Calculated properties

- reaction Ru(chd)(CO)3* → Ru(cyclo[CH2CHCHCHCHCH])(CO)3* + H* on Al/Ru-terminated RuAl(110), chd: 1,3-cyclohexadiene: r2SCAN+rVV10//rev-vdW-DF2 (remark: the same calculation in rev-vdW-DF2 missed its lab check; the barrier may be far too high, as the path may not begin at the reactant's lowest pose; the slab's lower magnetic state isn't used) activation barrier from the adsorbed reactant 1.99 eV, energy of the transition state relative to the gas-phase reactant -2.36 eV
- AlN (wurtzite), Zn content 12.5% and W content 4.17% of cation sites, zero stress, one Al40Zn6W2N48 SQS supercell, coherent switching path through the planar layered-hexagonal structure: DFT-LDA (remark: the same calculation in r2SCAN+rVV10 missed its lab check; real films switch at far lower fields) intrinsic coercive field from the path's steepest slope (forward) 20.9 MV/cm, intrinsic coercive field from the path's steepest slope (backward) 20.9 MV/cm
- non-crystalline Al2O3 on the (-201) plane of beta-phase Ga2O3, O atom (bonded to 3 Al at 1.74 to 1.99 Å; 2.0 Å from the defect's centre; 4.1 Å into the amorphous Al2O3 from the interface) at an O vacancy (charge +2; 2.6 Å into the amorphous Al2O3 from the interface) in a stack: PBEsol ΔSCF on HSE06 geometries (remark: atoms' shifts narrowly missed their lab check; one small model of the interface; the glass has partly ordered; includes a wider rearrangement of the stack; includes this model's interface dipole) core-level O 1s binding-energy shift (relative to the mean line inside the β-Ga2O3 without the defect) 0.77 eV, initial-state part of the O 1s shift (relative to the mean line inside the β-Ga2O3 without the defect) -0.22 eV, final-state (screening) part of the O 1s shift (relative to the mean line inside the β-Ga2O3 without the defect) 0.99 eV
- orthorhombic dinickel silicide (Pnma, orthorhombic), potassium substitutional on silicon: r²SCAN Bader charge of K 0.50 e, magnetic moment of K 0 μB, relaxation volume 14.6 Å³, shortest K-Ni distance 2.48 Å, shortest K-Si distance 3.09 Å
- substitutional hydrogen on an oxygen site, H_O, in amorphous aluminum tin zinc oxide (Al:Sn:Zn = 1:2:4), defect charge 0, Sn–H bond of 1.74 Å, H to nearest O 2.63 Å: r²SCAN (remark: a learned potential made the glass) Bader charge of H -0.41 e
- wurtzite AlN (P63mc), Mg on Al's site next to Zr on Al's site, charge +1, spin 1/2, about Cs symmetry, nucleus: N with 3 Al at 1.91 Å and 1 Mg at 2.18 Å, with the most spin: PBEsol on HSE06 geometries isotropic ¹⁴N hyperfine coupling a 8.96 MHz, axial ¹⁴N hyperfine coupling b (A∥ = a + 2b) 18.4 MHz, quadrupole coupling eQVzz/h of ¹⁴N 2.86 MHz, net spin on the atom (in its Voronoi cell) 0.394 electrons
- amorphous Si3N4 with 4.3 F and 4.3 NH per nm², etch step (*N)3SiF + Cl(g) → (*N)2SiClF + *N• (Cl• breaking the Si-N back bond, from the Si side), at a site with one Si that starts bonded to F at 1.58, N at 1.73, N at 1.77 and N at 1.80 Å, whose 1.80 Å bond breaks, 1.16 nm² cell: rev-vdW-DF2//r2SCAN+rVV10 (remark: r2SCAN+rVV10 missed its lab check on barriers; a barrierless path may exist; a lower path may exist; for an etchant aimed at that atom, though a free one may go elsewhere; its edge-sharing tetrahedra may be unusually reactive; one patch of a glass that a learned potential made; one site of one small amorphous model; semilocal DFT tends to lower or remove radicals' barriers; the surface is metastable, as it has a lower form) activation barrier (from the adsorbed state) 0.35 eV, reverse barrier 1.04 eV
- Ga-Zn-O in the amorphous phase (Ga:Zn at. ratio 1:1), Ga atom (with a share of the trapped electrons; neighbours O at 1.86, 1.93 and 2.02 Å; nearest metal Zn at 2.50 Å; 3.48 Å from the defect) at interstitial H (charge -1; as a hydroxyl; nearest metals Zn at 2.4 Å, Zn at 2.4 Å, Zn at 2.6 Å, Zn at 2.7 Å and Zn at 3.2 Å): LAK on r2SCAN geometries (remark: such values missed their lab check; a learned potential made the glass; metals trap two of the electrons; includes a lasting rearrangement of the glass) quadrupole coupling C_Q of ⁷¹Ga -30.9 MHz, field-gradient asymmetry η 0.64
- W (Im-3m), Zr migration by the vacancy mechanism, path: the lowest for long-range travel, on W's site, paired with a vacancy of W: GGA-PBEsol migration barrier 1.77 eV
- amorphous SiBCN with 8% H and one added Ni atom, charge state 0, averaged over cells: r²SCAN (remark: the glass is a bond-switching model; the guest binds to a flaw of the glass in some cells) Bader charge of Ni (at the start of migration) 0.22 e, net spin moment (at the start of migration) 0.0 μB, distance from Ni to its nearest atom (at the start of migration) 1.95 Å, strain energy of the glass (at the start of migration) 0.70 eV
- 4H-silicon carbide, chlorine-silicon pair (Cl_C–Si_C), 4H polytype, charge +2, spin 1/2, on the hexagonal site of C and the quasi-cubic site of C, about Cs symmetry, nucleus: C with 4 Si at 1.87 to 1.90 Å, 4.37 Å from the atom with the most spin, mean of 2 alike: HSE principal ¹³C hyperfine value (smallest in size) 19.9 MHz, principal ¹³C hyperfine value (middle in size) 19.9 MHz, principal ¹³C hyperfine value (largest in size) 23.5 MHz, core-polarization part of the isotropic ¹³C hyperfine coupling -0.71 MHz
- wurtzite ZnO with Ga on 8.33% of the cation sites and compensating vacancies on 4.17% of the cation sites, stress-free, one quasi-random Zn42Ga4O48 cell, uniform polarization reversal through the layered hexagonal structure: r2SCAN+rVV10 volume per cation site (at the transition state) 22.23 Å³, c/a ratio (at the transition state) 1.298, theoretical band gap (at the transition state) 1.37 eV
- a-Ga2O3, O atom (of a hydroxyl; neighbours Ga at 1.88 Å (which has 4 O), Ga at 1.96 Å (5 O); H at 0.982 Å; 0.98 Å from the defect) at interstitial H (charge +1; as a hydroxyl; nearest metals Ga at 2.5 Å, Ga at 2.5 Å, Ga at 2.7 Å, Ga at 2.9 Å and Ga at 3.1 Å), spectrum broadened by 1 eV, photon energies calibrated using the experimental ZnO peak: LAK with a full core hole on r2SCAN geometries (remark: not checked against measurements; a learned potential made the glass) peak cross-section of the O K-edge absorption (1st of 4 peaks) 0.99 Mb, peak cross-section of the O K-edge absorption (2nd of 4 peaks) 1.24 Mb, peak cross-section of the O K-edge absorption (3rd of 4 peaks) 0.53 Mb, peak cross-section of the O K-edge absorption (4th of 4 peaks) 0.56 Mb
- hexagonal tungsten carbide (P-6m2, hexagonal), vacancy-mediated yttrium diffusion, substituting for W, as a complex with a vacant W site: optB86b-vdW on r2SCAN geometries (remark: the same calculation in r2SCAN missed its lab check; may not be converged with the cell's size) activation energy of diffusion at a fixed vacancy concentration 2.90 eV
- baddeleyite (zirconia), niobium-yttrium pair (Nb_Zr–Y_Zr), charge -1, spin 1/2, about C1 symmetry, nucleus: O with 3 Zr at 2.16 to 2.27 Å and 1 Nb at 2.17 Å, 2.17 Å from the atom with the most spin: HSE isotropic ¹⁷O hyperfine coupling a 1.58 MHz, axial ¹⁷O hyperfine coupling b (A∥ = a + 2b) -3.01 MHz, quadrupole coupling eQVzz/h of ¹⁷O -1.01 MHz, field-gradient asymmetry η 0.70, net spin on the atom (in its Voronoi cell) 0.026 electrons, net p spin on the atom (in its PAW sphere) 0.005 electrons
- clean Pd(111), adsorbed product of the step H2O → OH* + H* (H2O dissociates at a bond to H), at a coverage of 0.95/nm²: r2SCAN on r2SCAN+rVV10 geometries (remark: the product may have lower forms) work function with the adsorbate 4.93 eV